Simulation summary

Calculations on PtSeTe on PtSTe with r2SCAN+rVV10 yield an Eb of 14.1 meV Å⁻², an interface spacing of 3.85 Å and a potential step due to the interface dipole of 0.0171 eV. Calculations on a vertical CH/ZrSSe heterostructure of monolayers with r2SCAN+rVV10 (remark: unreliable, as it has next to no gap) yield an Eb of 13.9 meV Å⁻², an interface spacing of 2.77 Å and a potential step due to the interface dipole of -0.491 eV. With r2SCAN+rVV10, we obtain for WSTe on BiTeBr (remark: unreliable, as it has next to no gap) an Eb of 13.8 meV Å⁻², an interface spacing of 3.65 Å and a potential step due to the interface dipole of -0.571 eV. Calculations on a vertical GaSe/HfS3 heterostructure of monolayers with r2SCAN+rVV10 yield an Eb of 14.7 meV Å⁻², an interface spacing of 3.48 Å and a potential step due to the interface dipole of 0.00896 eV.